The reaction O-H* + SnMe(NMe2)3 → O-Sn(NMe2)3* + CH4 (first ligand exchange) on SiO2(101) (α-cristobalite, 4.9 single silanols/nm²) (periodic cell with a 1.63 nm² cross section) was studied in r2SCAN+rVV10 (remark: this method missed its lab check on barriers; a barrierless path may exist), where its activation barrier (from the adsorbed state) equals 1.38 eV, its transition-state energy (relative to the separated reactants) equals 0.03 eV and its reverse barrier (from the adsorbed products) equals 1.87 eV.